Simulation summary

formula; case; theory; remark; nearest molecule-to-surface Ru-Ru distance [angstrom]
clean Ru(0001); RuO4 adsorbed, A = 1.01 nm² per cell; r2SCAN+rVV10; a lower, reacted state exists; 2.78